Simulation summary

* SeSnTe<sub>4</sub>Zn<sub>4</sub> in I4/mmm, no. 139: DFT (PBEsol) volume per atom 23 Å³/atom
* ClCs<sub>6</sub>F<sub>3</sub>H<sub>2</sub> in Cm, no. 8: SevenNet-0 (machine-learned potential) volume per atom 34 Å³/atom